Calculations on substitutional Cl (Cl_Pd) in the off-centre configuration in PdAl (P2_13, no. 198) with r2SCAN yield an Ω_rel (supercell size: 216 sites) of 9.7 Å³, a minimum interatomic distance between the defect atom and Al of 2.42 Å, a distance of the Cl defect atom from the centre of its site of 0.72 Å and a Bader net charge of the chlorine atom forming the defect of -1.04 e.
Calculations on the gas-phase ion-pair formation e⁻ + GaCl(OMe) → Ga(OMe)⁺ + Cl⁻ + e⁻ with PBE0-D3(BJ)//ωB97X-D3(BJ) (remark: not checked against measurements) yield a thermochemical threshold E_th(0 K) of 7.55 eV.
Calculations on the aqueous cleavage of the Si-N bond of Si(NH2)3-N(SiH3)2 (a cluster model of silicon nitride) by water (helped by F⁻) (3 further explicit waters, etchant at 1 mol/L, associative path) with LC-ωPBE-D3(BJ)/SMD//B3LYP-D4 (remark: this method missed its lab check) yield a complexation free energy at 25 °C (reactant complex minus separated reactants) of 27.1 kJ mol⁻¹, a ΔG(separated reactants → TS1) for Si-O formation with 2 H transfers at 25 °C of 87.2 kJ mol⁻¹, a G_rel of the intermediate (adduct, 25 °C, separated reactants as reference) of 10.2 kJ mol⁻¹, a Gibbs free energy of TS2 (Si–N bond cleavage with 2 H transfers) relative to the separated reactants at 25 °C of 86.2 kJ mol⁻¹ and a Gibbs free energy of the product complex relative to the separated reactants at 25 °C of -14.2 kJ mol⁻¹.
Calculations on the reaction O-H* + Mo(C6H6)2 → O-Mo(C6H6)(C6H6·H)* on β-Si3N4(0001) with surface group densities of 6.0 nm⁻² (OH) and 6.0 nm⁻² (NH) (in-plane cell area 1.50 nm², pressure of the gas 10 Pa) with transition-state theory on rev-vdW-DF2//r2SCAN+rVV10 (remark: this method missed its lab check on sticking probabilities; a lower path may exist; the slab has a lower form) yield an Arrhenius activation energy referenced to the adsorbed state at 250 °C of 1.43 eV, a log10 of the rate constant from the adsorbed state in s⁻¹ at 250 °C of -1.2 and a log10(k_rev/s⁻¹) at 250 °C of 4.5.
With r2SCAN+rVV10, we obtain for the band of the Ge-O stretch of O bonded to Ge and Mo (mixed with the skeletal bend at Mo bonded to Cl and three O; one mode per cell) at the reacting site after the step O-H* + MoO2Cl2 → O-MoO2Cl* + HCl on Ge(100)-(2×1), with one OH and one H on each dimer, and every OH on the same side of the row (1.3 nm² cell) (remark: not checked against measurements; this method's intensities are noisy on Si and Ge, and weak ones by twofold or more; the product may have lower forms) an infrared intensity per cell for polarization perpendicular to the surface of 0.7 km/mol.
Calculations on C49 ZrSi2 ((100) single crystal, transport along [001], fully diffuse surface scattering (p = 0)) with r2SCAN + a Boltzmann size-effect model (remark: not checked against measurements; its bulk resistivity comes from a calculation that missed its lab check) yield a square-wire resistivity at 295 K and 5 nm linewidth of 43.5 uOhm cm, a square-wire resistivity at 295 K and 10 nm linewidth of 27.9 uOhm cm and a square-wire resistivity at 295 K and 20 nm linewidth of 19.9 uOhm cm.
Calculations on the V_O-S_O complex in ZnO (q = +2) with r2SCAN yield a ⟨q_Bader⟩ over 2 O atoms at 3.6 Å from the defect centre of -1.25 e, a Bader atomic charge at a single Zn site (distance to defect centre: 3.8 Å) of 1.22 e, a Bader atomic charge at a single O site (distance to defect centre: 3.9 Å) of -1.27 e, a ⟨q_Bader⟩ over 2 O atoms at 4.2 Å from the defect centre of -1.26 e and a ⟨q_Bader⟩ over 2 O atoms at 4.5 Å from the defect centre of -1.26 e.
With r2SCAN, we obtain for the I2 stacking fault on (0001) in Y (P63/mmc) (remark: not checked against measurements) a fault energy per unit area of 140 mJ/m² and an unrelaxed fault energy of 146 mJ/m².
With PBE0-D3(BJ)//ωB97X-D3(BJ), we obtain for the gas-phase dissociation Mo(tBu)Cl5 → MoCl5 + tBu (remark: not checked against measurements; the neutral has a lower form) a bond dissociation energy D_0 of 0.08 eV.
With PBE0-D3(BJ)/SMD//B3LYP-D4, we obtain for the reaction of the OH⁻ anion with SiH(GeH3)(OH)–GeH3 (model compound for SiGe) that cleaves the Si–Ge linkage in water (3 additional explicit H₂O, etchant at 1 mol L⁻¹, associative reaction path) (remark: this method missed its lab check; ωB97M-V's barriers for Ge and SiGe are far above those from measured etch rates) a Gibbs free energy of activation ΔG‡ at 25 °C for the greatest climb from the reactants or any previously reached minimum of 59.0 kJ mol⁻¹ and a log10 k (Eyring, per bond, k in s⁻¹, 25 °C, 1 M etchant) of 2.5.
Calculations on the reaction Si2H6(g) → Si2H5* + H* (dissociative adsorption) at the two atoms of one dimer (bare Si and bare Si) on clean Si0.25Ge0.75(001)-(2×1) with a_in-plane = a_Si (ε = −3.0%) (cell cross-section 2.36 nm² parallel to the surface) with transition-state theory on HSE06-D3(BJ)//r2SCAN+rVV10 (remark: r2SCAN+rVV10 missed its lab check on barriers; one random arrangement of the alloy) yield a log10 of the gas-surface reaction rate in s⁻¹ per free site at a reactant gas pressure of 1 Torr and 400 °C of 4.7, a log10 of the gas-surface reaction rate in s⁻¹ per free site at a reactant gas pressure of 1 Torr and 500 °C of 4.3, a log10 of the rate constant in s⁻¹ from the adsorbed state at 300 °C of 9.1, a log10 of the rate constant in s⁻¹ from the adsorbed state at 400 °C of 9.5 and a log10 of the rate constant in s⁻¹ from the adsorbed state at 500 °C of 9.8.
Calculations on the reaction Mo(PhEt)2* → Mo(cyclo[C(CHCH3)CHCHCHCHCH])(PhEt)* + H* on Mo(110) (PhEt: ethylbenzene) with rev-vdW-DF2 (remark: this method missed its lab check) yield a transition-state energy relative to the adsorbed reactant of 0.38 eV and an apparent activation energy relative to the gas-phase reactant of -1.82 eV.
Calculations on one Rh atom on free-standing monolayer 1H-WS2 with two S vacancies, one in each face and as close as they can be with HSE06+rVV10 on r2SCAN+rVV10 geometries (remark: not checked against measurements) yield an out-of-plane migration barrier through the layer from the landing site of 3.43 eV.
Calculations on interstitial H near the interface of amorphous HfO2 on amorphous SiO2 (0.5 Å into the amorphous SiO2 from interface 2, bonded to 1 O at charge +1, bonded to 1 Si at charge -1, Fermi level at the VBM of amorphous HfO2, against H2 molecules) with HSE06 (remark: one site in one model; the H stays a proton, with its electrons on the stack's own atoms; not checked against measurements) yield a formation energy, charge state 0 of 2.09 eV.
With rev-vdW-DF2//r2SCAN+rVV10, we obtain for the reaction Mo(NMe2)4 → Mo(NMe2)3* + NMe2* (Mo(NMe2)4 = tetrakis(dimethylamido)molybdenum) on bare Co(0001) surface (cell footprint 0.84 nm²) (remark: r2SCAN+rVV10 missed its lab check on barriers; crowded by its periodic images) an E_TS − E_IS, with the adsorbed state as initial state (IS) of 0.41 eV and a ΔE_TS (vs. separated reactants) of -2.10 eV.
Calculations on Ta on B's site in zinc-blende BP (F-43m) with HSE06 (remark: a charge may not be stable) yield a 0–0 transition energy for electron capture starting from charge state +1 of 1.27 eV.